Calculated properties

Formula & Method & Remark & E_seg relative to the most stable bulk Mo site (negative = bound) [eV] \\
\hline
O diffusion along the Σ9 (114)[1-10] symmetric tilt grain boundary in bcc Mo & RPBE & the same calculation in r2SCAN missed its lab check & -2.30 \\